Computed values

Crystal & Space group & Case & Functional & Result \\
\hline
Ni3In2Sb2 & C2/m & (001) surface, 14.9 Å film & r²SCAN & mean nearest-neighbour distance 2.531 Å; slab thickness between the outermost nuclei 12.87 Å; shortest interatomic distance 2.440 Å \\
Pt1 Si1 V1 & F$\bar{4}$3m & (110) facet, t$_{film}$ = 4.1 Å & GGA-PBEsol & mean nearest-neighbour distance 2.391 Å; slab thickness between the outermost nuclei 2.030 Å; shortest interatomic distance 2.373 Å \\
L10 NiFe & - & (110) facet, t$_{film}$ = 3.5 Å & GGA-PBEsol & mean nearest-neighbour distance 2.393 Å; slab thickness between the outermost nuclei 1.687 Å; shortest interatomic distance 2.370 Å \\
Sb4Se3Te3 & C2/m & sheet, 2 layers & rev-vdW-DF2 & mean nearest-neighbour distance 2.909 Å; vertical height h between the lowest and highest atoms 17.20 Å; average layer-to-layer distance 9.899 Å \\
ordered InTe$_{0.5}$S$_{0.5}$ & - & sheet & GGA-PBEsol & mean nearest-neighbour distance 2.600 Å; vertical height h between the lowest and highest atoms 5.760 Å; unit cell dimension a 6.995 Å; average bond length from Te to its 3 closest atoms 2.814 Å; average bond length from S to its 3 closest atoms 2.531 Å \\
Ga2 In1 Sb3 & P3m1 & (11$\bar{2}$0) facet, t$_{film}$ = 8.8 Å & GGA-PBEsol & mean nearest-neighbour distance 2.671 Å; slab thickness between the outermost nuclei 7.659 Å; shortest interatomic distance 2.629 Å \\
orthorhombic NiGe & Pnma & (100) facet, t$_{film}$ = 5.3 Å & GGA-PBEsol & mean nearest-neighbour distance 2.328 Å; slab thickness between the outermost nuclei 4.751 Å; shortest interatomic distance 2.294 Å \\
Ag3 O4 & P2$_{1}$/c & (010) facet, t$_{film}$ = 4.6 Å & GGA-PBEsol & mean nearest-neighbour distance 1.986 Å; slab thickness between the outermost nuclei 3.044 Å; shortest interatomic distance 1.973 Å \\
B2 YCu & - & (110) facet, t$_{film}$ = 9.7 Å & GGA-PBEsol & mean nearest-neighbour distance 2.801 Å; slab thickness between the outermost nuclei 7.418 Å; shortest interatomic distance 2.782 Å \\
ordered Hf$_{0.5}$Ti$_{0.5}$O$_{2}$ & P2$_{1}$/m & (010) facet, t$_{film}$ = 3.6 Å & GGA-PBE & mean nearest-neighbour distance 1.875 Å; slab thickness between the outermost nuclei 2.587 Å; shortest interatomic distance 1.807 Å \\
wurtzite CdS & - & (10$\bar{1}$0) facet, t$_{film}$ = 10.7 Å & r²SCAN & mean nearest-neighbour distance 2.490 Å; slab thickness between the outermost nuclei 8.853 Å; shortest interatomic distance 2.421 Å \\
ordered Sr$_{0.5}$Ca$_{0.5}$Zn$_{2}$P$_{2}$ & C2/m & (010) facet, t$_{film}$ = 6.0 Å & r²SCAN & mean nearest-neighbour distance 2.489 Å; slab thickness between the outermost nuclei 4.404 Å; shortest interatomic distance 2.360 Å \\
ordered RuGa$_{0.5}$Al$_{0.5}$ & P4/mmm & (110) facet, t$_{film}$ = 4.2 Å & GGA-PBEsol & mean nearest-neighbour distance 2.573 Å; slab thickness between the outermost nuclei 2.703 Å; shortest interatomic distance 2.557 Å \\
fcc Sr & - & (001) facet, t$_{film}$ = 15.0 Å & GGA-PBE & mean nearest-neighbour distance 4.228 Å; slab thickness between the outermost nuclei 12.02 Å; shortest interatomic distance 4.221 Å \\
Ru1 Sn2 & I4/mcm & (101) facet, t$_{film}$ = 10.6 Å & GGA-PBEsol & mean nearest-neighbour distance 2.702 Å; slab thickness between the outermost nuclei 9.139 Å; shortest interatomic distance 2.640 Å \\
As1 In3 P2 & P3m1 & (11$\bar{2}$0) facet, t$_{film}$ = 4.3 Å & r²SCAN & mean nearest-neighbour distance 2.510 Å; slab thickness between the outermost nuclei 2.810 Å; shortest interatomic distance 2.487 Å \\
Ni1 Pt1 V1 & C2/c & (001) facet, t$_{film}$ = 10.7 Å & GGA-PBEsol & mean nearest-neighbour distance 2.520 Å; slab thickness between the outermost nuclei 8.567 Å; shortest interatomic distance 2.485 Å \\
orthorhombic ZnGeN$_{2}$ & Pna2$_{1}$ & (100) facet, t$_{film}$ = 8.2 Å & GGA-PBEsol & mean nearest-neighbour distance 1.834 Å; slab thickness between the outermost nuclei 6.596 Å; shortest interatomic distance 1.755 Å \\
ordered W$_{0.5}$Mo$_{0.5}$SSe & Pm & sheet, 3-layer & r²SCAN+D3(BJ) & mean nearest-neighbour distance 2.443 Å; vertical height h between the lowest and highest atoms 16.27 Å; average layer-to-layer distance 6.425 Å \\
Al1 Ga1 In1 P1 Sb2 & C222$_{1}$ & (110) facet, t$_{film}$ = 11.5 Å & GGA-PBEsol & mean nearest-neighbour distance 2.559 Å; slab thickness between the outermost nuclei 10.00 Å; shortest interatomic distance 2.382 Å \\
ordered In$_{0.5}$Al$_{0.5}$P$_{0.5}$As$_{0.5}$ & P3m1 & (11$\bar{2}$0) facet, t$_{film}$ = 8.2 Å & GGA-PBE & mean nearest-neighbour distance 2.449 Å; slab thickness between the outermost nuclei 7.101 Å; shortest interatomic distance 2.325 Å \\
Lu1 S1 & - & (001) film, ~11 Å thick, outermost Lu replaced by Y & GGA-PBEsol & mean nearest-neighbour distance 2.670 Å; vertical height h between the lowest and highest atoms 8.523 Å; nearest-neighbour distance from a substitution site to the rest of the slab 2.664 Å \\
As2 Fe2 Rb1 & I4/mmm & (101) facet, t$_{film}$ = 7.2 Å & GGA-PBEsol & mean nearest-neighbour distance 2.521 Å; slab thickness between the outermost nuclei 6.101 Å; shortest interatomic distance 2.264 Å \\
Au2 Sc1 & I4/mmm & (001) facet, t$_{film}$ = 13.2 Å & GGA-PBE & mean nearest-neighbour distance 2.912 Å; slab thickness between the outermost nuclei 11.75 Å; shortest interatomic distance 2.910 Å \\
InGaAs2 & - & (100) film, about 12 Å thick ({11-20} on the underlying hexagonal axes), with P for the outermost As & GGA-PBEsol & mean nearest-neighbour distance 2.453 Å; vertical height h between the lowest and highest atoms 10.82 Å; nearest-neighbour distance from a substitution site to the rest of the slab 2.303 Å \\
B3 Ir2 & C2/m & (100) facet, t$_{film}$ = 15.7 Å & GGA-PBE & mean nearest-neighbour distance 1.979 Å; slab thickness between the outermost nuclei 14.25 Å; shortest interatomic distance 1.731 Å \\
tetragonal rutile VO$_{2}$ & - & (001) facet, t$_{film}$ = 7.1 Å & GGA-PBE & mean nearest-neighbour distance 1.834 Å; slab thickness between the outermost nuclei 5.662 Å; shortest interatomic distance 1.768 Å \\
Al1 As2 In2 N1 & Imm2 & (100) facet, t$_{film}$ = 5.8 Å & GGA-PBE & mean nearest-neighbour distance 2.293 Å; slab thickness between the outermost nuclei 4.898 Å; shortest interatomic distance 1.868 Å \\
B2 Ir2 Zn1 & I4/mmm & (101) facet, t$_{film}$ = 8.6 Å & GGA-PBEsol & mean nearest-neighbour distance 2.181 Å; slab thickness between the outermost nuclei 7.859 Å; shortest interatomic distance 2.033 Å \\
D022-TiGa3 & I4/mmm & (100) surface, 5.7 Å film & GGA-PBE & mean nearest-neighbour distance 2.709 Å; slab thickness between the outermost nuclei 3.957 Å; shortest interatomic distance 2.658 Å \\
ordered In$_{0.8}$Ga$_{0.2}$Sb & I$\bar{4}$m2 & (100) facet, t$_{film}$ = 4.6 Å & r²SCAN & mean nearest-neighbour distance 2.746 Å; slab thickness between the outermost nuclei 3.109 Å; shortest interatomic distance 2.611 Å \\
MoPt2-type VPt2 & Immm & (110) surface, 8.9 Å film & GGA-PBE & mean nearest-neighbour distance 2.617 Å; slab thickness between the outermost nuclei 6.662 Å; shortest interatomic distance 2.599 Å \\